LaMoN3 [P21/m] by r²SCAN with spin–orbit coupling → spin splitting of the valence band 0.00 meV, valence-band spin-splitting coefficient α 0.00 eV Å, energy separation of the spin-split conduction bands 0.00 meV, conduction-band spin-splitting coefficient α 0.00 eV Å
AgPtF5 [C2/c] by r²SCAN with spin–orbit coupling → spin splitting of the valence band 0.00 meV, valence-band spin-splitting coefficient α 0.00 eV Å, energy separation of the spin-split conduction bands 0.00 meV, conduction-band spin-splitting coefficient α 0.00 eV Å
sodium strontium zirconium fluoride Na2SrZrF8 [#82] by r²SCAN with spin–orbit coupling → spin splitting of the valence band 0.00 meV, energy separation of the spin-split conduction bands 2 meV
thallium trifluoride (TlF3) [#62] by r²SCAN with spin–orbit coupling → spin splitting of the valence band 0.00 meV, valence-band spin-splitting coefficient α 0.00 eV Å, energy separation of the spin-split conduction bands 0.00 meV, conduction-band spin-splitting coefficient α 0.00 eV Å
CsK5I6 [C2/m] by r²SCAN with spin–orbit coupling → spin splitting of the valence band 0.00 meV, valence-band spin-splitting coefficient α 0.00 eV Å, energy separation of the spin-split conduction bands 0.00 meV, conduction-band spin-splitting coefficient α 0.00 eV Å
potassium technetium selenide K2Tc3Se6 [#15] by r²SCAN with spin–orbit coupling → spin splitting of the valence band 0.00 meV, valence-band spin-splitting coefficient α 0.00 eV Å, energy separation of the spin-split conduction bands 0.00 meV, conduction-band spin-splitting coefficient α 0.00 eV Å
Pb2ZnO2I2 [#12] by r²SCAN with spin–orbit coupling → spin splitting of the valence band 0.00 meV, valence-band spin-splitting coefficient α 0.00 eV Å, energy separation of the spin-split conduction bands 0.00 meV, conduction-band spin-splitting coefficient α 0.00 eV Å
lead scandium tantalum oxide Pb4ScTa3O13 [#160] by r²SCAN with spin–orbit coupling → spin splitting of the valence band 6 meV, valence-band spin-splitting coefficient α 0.09 eV Å, energy separation of the spin-split conduction bands 0.00 meV, conduction-band spin-splitting coefficient α 0.12 eV Å
C7H7N5O2S [#2] by r²SCAN with spin–orbit coupling → spin splitting of the valence band 0.00 meV, valence-band spin-splitting coefficient α 0.00 eV Å, energy separation of the spin-split conduction bands 0.00 meV, conduction-band spin-splitting coefficient α 0.00 eV Å
C3H4ON2S [#2] by r²SCAN with spin–orbit coupling → spin splitting of the valence band 0.00 meV, valence-band spin-splitting coefficient α 0.00 eV Å, energy separation of the spin-split conduction bands 0.00 meV, conduction-band spin-splitting coefficient α 0.00 eV Å
sodium cerium iodide Na2CeI6 [#148] by r²SCAN with spin–orbit coupling → spin splitting of the valence band 0.00 meV, valence-band spin-splitting coefficient α 0.00 eV Å, energy separation of the spin-split conduction bands 0.00 meV, conduction-band spin-splitting coefficient α 0.00 eV Å
C15H16BrNO5 [#2] by r²SCAN with spin–orbit coupling → spin splitting of the valence band 0.00 meV, valence-band spin-splitting coefficient α 0.00 eV Å, energy separation of the spin-split conduction bands 0.00 meV, conduction-band spin-splitting coefficient α 0.00 eV Å